## Cd3Mg3Se2Te4 (P3m1, no. 156), point defect Zn_{Mg} (site 2 of 3), 1-in-9 replacement
HSE results
computed widest band gap in the vicinity of the Fermi level: 1.732 eV
computed HOMO-LUMO energy gap ΔEHL: 1.732 eV